w-AlN, Li–H complex (Li_Al–H_i), charge 0, spin 1/2, about Cs symmetry, nucleus: H with 1 N at 1.01 Å and 1 Li at 1.83 Å, part of the defect, 2.77 Å from the atom with the most spin by HSE06 → eigenvalue of A(¹H) closest to zero -2.03 MHz, ¹H hyperfine parameter A_2 (principal values ordered by magnitude) -3.20 MHz, ¹H principal hyperfine coupling constant (largest in magnitude) 8.09 MHz
Hf1 O2 (#29), La–H complex (La_Hf–H_i), charge -1, spin 1/2, about C1 symmetry, nucleus: H with 1 O at 1.61 Å, 2 Hf at 2.21 to 2.48 Å and 1 La at 2.34 Å, part of the defect and with the most spin by HSE06 (remark: this charge is never the stable one; the electron may be partly the host's own) → eigenvalue of A(¹H) closest to zero 866 MHz, ¹H hyperfine parameter A_2 (principal values ordered by magnitude) 875 MHz, ¹H principal hyperfine coupling constant (largest in magnitude) 887 MHz
α-Al2O3, Ca–H complex (Ca_Al–H_i), charge -1, spin 1/2, about C1 symmetry, nucleus: H with 2 Al at 1.91 to 1.99 Å and 6 O at 1.98 to 2.15 Å, part of the defect and with the most spin by HSE06 (remark: this charge is never the stable one) → eigenvalue of A(¹H) closest to zero 1395 MHz, ¹H hyperfine parameter A_2 (principal values ordered by magnitude) 1399 MHz, ¹H principal hyperfine coupling constant (largest in magnitude) 1419 MHz